Task: estimate the PET-OMat-S (machine-learned potential) result for As1 Ca2 Cl1 in P3m1.
Answer: volume 30.5 Å³/atom